First-principles data

| Compound | Space group | Functional | Result | experiment |
|---|---|---|---|---|
| C20H28MgNa2O26 | C2/m | r2SCAN+rVV10 | H 1s orbital occupancy per atom 0.4; centroid of the occupied H 1s PDOS (E_VBM = 0) -6.48 eV; C 2p orbital occupancy per atom 2.4; centroid of the occupied C 2p PDOS (E_VBM = 0) -4.94 eV; O 2p orbital occupancy per atom 4.8; centroid of the occupied O 2p PDOS (E_VBM = 0) -3.19 eV | - |
| LaO9Ta3 | C2/m | GW (G0W0 from r2SCAN) | calculated E_gap 4.15 eV | LaO9Ta3 (perovskite): band gap 3.87 eV |
| BaCaSn | P-62m | DFT (r2SCAN) | reflectivity at 450 nm 40 %; reflectivity at 550 nm 48 %; reflectivity at 633 nm 49 %; reflectivity at 650 nm 49 % | - |
| CrMn2Zn | Fm-3m | DFT (r2SCAN) | chromium site moment -3.20 μB; manganese site moment 3.72 μB | - |